Calculated properties

## Ti-Zn-Bi compound TiZnBi in I4/mmm, +3.6% shear deformation between [110] and [001]
OFR2 results
N(E) within ~0.2 eV of EF: 0.616 states/eV per atom

## YWN3 in R3c, at 10 GPa
r2SCAN results
lattice parameter along the a axis: 5.489 Å
lattice constant c: 13.38 Å
theoretical density: 8.984 g/cm³
mean nearest-neighbour (NN) spacing: 1.961 Å
minimum first-shell distance around N: 1.873 Å
longest N–X distance (X = first-shell neighbor): 1.873 Å

## ZrAuAgLi2S4 in I222
PET-OMAD-S+D3(BJ) (machine-learned potential) results
wavenumber of the lowest-lying optical phonon at the Brillouin zone centre (negative if imaginary): -28.65 cm⁻¹

## Cu2MgSiSe4 in I-42m
PBEsol results
remark: doubtful
static relative permittivity: 10.8

## Al2GaAs3 in R3
GFN1-xTB (tight binding) results
volume: 22.4 Å^3/atom

## Al5PAs2Sb2 in Imm2
PBEsol results
orientationally averaged effective hole mass (harmonic average): 0.222 m_0
modulus of rigidity (Hill average): 35.22 GPa
Young's modulus (Voigt–Reuss–Hill average): 89.71 GPa
VRH Poisson's ratio: 0.273
empirical Vickers hardness estimate: 5.319 GPa

## Bi2LaO4Br in P4/mmm
r2SCAN results
calculated minimum direct energy gap: 2.215 eV

## ZnTi2N MAX phase, +1.2% [1-100] uniaxial strain
MS0 results
calculated energy band gap: 0.00 eV